First-principles data

## AgBi2SbTe4 in P2/m
r2SCAN+rVV10 results
absorption of a small sphere in water (400 to 700 nm): 8.6 μm²/μm³
absorption of a small sphere in water (700 to 1350 nm): 3.9 μm²/μm³